Simulation summary

crystal & space group & system & method & remark & surface energy σ [J/m²] \\
\hline
monoclinic LaIn3Bi2 & C2/c, no. 15 & (001) surface, 18.4 Å thick & r²SCAN+SOC & doubtful: it includes the strain energy of another functional's geometry & 0.3 \\
orthorhombic Zr2AuB2 & Cmmm, no. 65 & (110) surface, 6.1 Å thick & DFT (PBEsol) & - & 2.8 \\
orthorhombic Ga2BiSbO8 & Cmmm, no. 65 & (010) surface, 10.0 Å thick & N12 & doubtful: it includes the strain energy of another functional's geometry & 0.5 \\
CrIr2Rh & I4/mmm & (100) surface, 7.5 Å film & DFT (PBEsol) & - & 3.3 \\